We ran DFT-PBEsol on a TiN(001)/a-Ta<sub>2</sub>O<sub>5</sub>/TiN(001) stack (heterointerface 1) (remark: one small model of the interface; the same calculation in HSE06 failed its lab check) and found that its conduction band offset between the metal Fermi level and the oxide, E<sub>CBM</sub> − E<sub>F</sub> is 0.34 eV.

We ran DFT-r2SCAN on a stack of amorphous Al2O3 between TiN(001) electrodes with 5.2 more O per nm² (interface 1) (remark: one small model of the interface; the same calculation in HSE06 failed its lab check) and found that its conduction band offset between the metal Fermi level and the oxide, E<sub>CBM</sub> − E<sub>F</sub> is 3.14 eV.

When a stack of monoclinic HfO2(010) between Mo(110) electrodes with 5.6 more O per nm² (heterointerface 1) is calculated with DFT-PBEsol (remark: one small model of the interface; the same calculation in HSE06 failed its lab check), the conduction band offset between the metal Fermi level and the oxide, E<sub>CBM</sub> − E<sub>F</sub> is 1.06 eV.

When a-Al<sub>2</sub>O<sub>3</sub> sandwiched between two Ru(0001) electrodes (heterointerface 2) is calculated with DFT-HSE06 (remark: one small model of the interface; run without spin; this method failed its lab check), the conduction band offset between the metal Fermi level and the oxide, E<sub>CBM</sub> − E<sub>F</sub> is 2.00 eV.

We ran DFT-r2SCAN on an O-enriched W(110)/a-HfO<sub>2</sub>/W(110) stack (+6.2 O/nm²) (heterointerface 1) (remark: one small model of the interface; the same calculation in HSE06 failed its lab check) and found that its conduction band offset between the metal Fermi level and the oxide, E<sub>CBM</sub> − E<sub>F</sub> is 1.08 eV.

We ran LAK on a-HfO<sub>2</sub> sandwiched between two Pt(111) electrodes (heterointerface 2) (remark: one small model of the interface; run without spin; the same calculation in HSE06 failed its lab check) and found that its conduction band offset between the metal Fermi level and the oxide, E<sub>CBM</sub> − E<sub>F</sub> is 2.94 eV.

We ran DFT-HSE06 on a stack of orthorhombic Hf0.5Zr0.5O2 between TiN(111) electrodes (heterointerface 1) (remark: one small model of the interface; run without spin; this method failed its lab check) and found that its conduction band offset between the metal Fermi level and the oxide, E<sub>CBM</sub> − E<sub>F</sub> is 0.73 eV.

We ran DFT-r2SCAN on a metal–insulator–metal stack of a-HfO<sub>2</sub> between TiN(001) electrodes, with 5.2 more O atoms per nm² (heterointerface 2) (remark: one small model of the interface; the same calculation in HSE06 failed its lab check) and found that its conduction band offset between the metal Fermi level and the oxide, E<sub>CBM</sub> − E<sub>F</sub> is 2.60 eV.

When a metal–insulator–metal stack of a-HfO<sub>2</sub> between TaN(001) electrodes, with 4.8 more O atoms per nm² (heterointerface 2) is calculated with DFT-r2SCAN (remark: one small model of the interface; the same calculation in HSE06 failed its lab check), the conduction band offset between the metal Fermi level and the oxide, E<sub>CBM</sub> − E<sub>F</sub> is 1.14 eV.